First-principles data

We ran r2SCAN+rVV10 on HfCl4 adsorbed on a full inhibitor layer of aniline (bound by aniline → C6H6N* + H*; 1.7 per nm²), less one molecule per cell, on bare amorphous HfO2 (1.19 nm² cell) (remark: one patch of a glass that a learned potential made; the reference layer relaxed to a lower form) and found that its shortest chlorine–hafnium distance, from the molecule to the surface is 2.65 Å, its minimum interatomic distance between Hf of the adsorbed molecule and N of the inhibitor layer is 2.32 Å, its shortest hafnium–oxygen distance, from the molecule to the surface is 2.04 Å, its Hf height of the precursor above the pristine layer's top heavy atom is -0.4 Å and its net Bader charge of the adsorbed molecule is -0.12 e.
When trihydrido(trimethylamine)aluminium adsorbed on a full inhibitor layer of butanethiol (bound by BuSH → C4H9S* + ½ H2; 5.6 per nm²), less one molecule per cell, on clean TiN(100) (1.78 nm² cell) is calculated with optB88-vdW//r2SCAN+rVV10 (remark: not checked against measurements; its electronic state is in doubt; the adsorbed precursor has a lower state, perhaps behind a barrier; the reference layer relaxed to a lower form), the E<sub>ads</sub> of the molecule (negative = bound) is -0.51 eV.